Calculated properties

We ran r2SCAN+rVV10//rev-vdW-DF2 on the reaction Rh(acac)3* → Rh(acac)2* + acac* on Rh(111) precovered with 3.8 NH per nm² (1.57 nm² cell, acac: acetylacetonate) (remark: the same calculation in rev-vdW-DF2 missed its lab check on clean surfaces' barriers; the energy of spin polarization is rev-vdW-DF2's; only an estimate, as no saddle converged; the slab's lower magnetic state isn't used; the clean surface's value is doubtful) and found that its energy of the transition state less that on the clean surface, both relative to the gas is 1.56 eV. When the loss of CH3 from Al(CH3)2Cl* to give Al(CH3)Cl* + CH3* on Al-terminated θ-CuAl2(001) already covered by 6.8 CH3 per nm² (A = 1.46 nm²) is calculated with optB88-vdW//rev-vdW-DF2 (remark: the same calculation in rev-vdW-DF2 missed its lab check on clean surfaces' barriers; the surface itself rearranges; the layer rearranges into a higher form than its reference, and a lower one may exist; it binds differently on the clean surface), the energy of the transition state less that on the clean surface, both relative to the gas is 1.73 eV. When CH3CH2OH(ad) → CH3CH2O(ad) + H(ad) on EtCp/Ru(0001) (EtCp precoverage 1.9 × 10¹⁴ cm⁻²) (A = 1.59 nm²) is calculated with r2SCAN+rVV10//rev-vdW-DF2 (remark: the same calculation in rev-vdW-DF2 missed its lab check on clean surfaces' barriers; it binds differently on the clean surface; the clean surface's cell may differ in width), the energy of the transition state less that on the clean surface, both relative to the gas is 0.10 eV. When the reaction MoOCl4* → MoOCl3* + Cl* on Mo(110) precovered with 14.3 Zn per nm² (1.12 nm² cell) is calculated with RPBE//rev-vdW-DF2 (remark: DFT didn't follow the whole path; it binds differently on the clean surface; the clean surface's value is doubtful), the energy of the transition state less that on the clean surface, both relative to the gas is 3.40 eV. We ran r2SCAN+rVV10//rev-vdW-DF2 on the reaction Ir(EtCp)(cod)* → Ir(cyclo[CCH2CH2CHCHCH2CH2CH])(EtCp)* + H* on Ir(111) precovered with 0.6 (EtCp) per nm² (1.61 nm² cell, cod: 1,5-cyclooctadiene) (remark: the same calculation in rev-vdW-DF2 missed its lab check on clean surfaces' barriers; it binds differently on the clean surface) and found that its energy of the transition state less that on the clean surface, both relative to the gas is 0.16 eV. We ran rev-vdW-DF2 on the reaction SiH2Cl2* → SiH2Cl* + Cl* on Si-terminated C54-TiSi2(111) precovered with 10.3 Cl per nm² (1.36 nm² cell) (remark: this method missed its lab check on clean surfaces' barriers; the layer has a lower arrangement that the search missed; the surface itself rearranges; counts from the reactant's rearranged layer; may include a further rebuilding of the surface; only an estimate, as no saddle converged; it binds differently on the clean surface; the clean surface's value is doubtful) and found that its energy of the transition state less that on the clean surface, both relative to the gas is 3.07 eV. When oxygen transfer to the surface (CO2* → CO* + O*) on tetragonal MoSi2(112) with Si termination and an initial O adatom density of 12.1 nm⁻² (A = 1.24 nm²) is calculated with r2SCAN+rVV10//rev-vdW-DF2 (remark: the same calculation in rev-vdW-DF2 missed its lab check on clean surfaces' barriers; the layer has a lower arrangement that the search missed; the barrier may be too high, as the path starts above the reactants' lowest state; the surface itself rearranges; the layer rearranges into a higher form than its reference, and a lower one may exist; may include a further rebuilding of the surface; it binds differently on the clean surface), the energy of the transition state less that on the clean surface, both relative to the gas is 0.82 eV. We ran RPBE//rev-vdW-DF2 on the reaction Ni(CO)4* → Ni(CO)3* + CO* on Al/Ni-terminated NiAl(110) precovered with 5.3 CH3 per nm² (A = 0.94 nm²) (remark: counts from the reactant's rearranged layer; the top may be too high, as its layer is in a higher form than the reactant's; it binds differently on the clean surface) and found that its energy of the transition state less that on the clean surface, both relative to the gas is 0.64 eV. We ran r2SCAN+rVV10//rev-vdW-DF2 on the reaction Al(N(CH3)2)3* → Al(N(CH3)2)2* + N(CH3)2* on Al/Rh-terminated RhAl(110) precovered with 12.4 F per nm² (A = 1.77 nm²) (remark: the same calculation in rev-vdW-DF2 missed its lab check on clean surfaces' barriers; the layer has a lower arrangement that the search missed; the surface itself rearranges; the layer rearranges into a lower form than its reference; may include a further rebuilding of the surface; it binds differently on the clean surface) and found that its energy of the transition state less that on the clean surface, both relative to the gas is -0.29 eV. When the reaction SiH4* → SiH3* + H* on Ni/Si-terminated NiSi(111) precovered with 1.9 (Cp) per nm² (A = 1.54 nm²) is calculated with RPBE//rev-vdW-DF2 (remark: the surface itself rearranges; the clean surface's cell may differ in width; the clean surface's value is doubtful; it binds differently on the clean surface), the energy of the transition state less that on the clean surface, both relative to the gas is -0.18 eV. When *Al(C2H5)3 decomposition to *Al(C2H5)2 + *C2H5 over the Al-terminated (100) facet of RuAl already covered by 15.8 O adatoms per nm² (A = 1.07 nm²) is calculated with RPBE//rev-vdW-DF2 (remark: the surface itself rearranges; may include a further rebuilding of the surface; it binds differently on the clean surface), the energy of the transition state less that on the clean surface, both relative to the gas is -1.06 eV. When the reaction SiH2I2* → SiH2I* + I* on Si-terminated PtSi(011) (axes b < a < c) precovered with 3.8 CH2CHCH2 per nm² (A = 1.58 nm²) is calculated with RPBE//rev-vdW-DF2 (remark: the barrier may be too high, as the path starts above the reactants' lowest state; it binds differently on the clean surface), the energy of the transition state less that on the clean surface, both relative to the gas is 1.30 eV.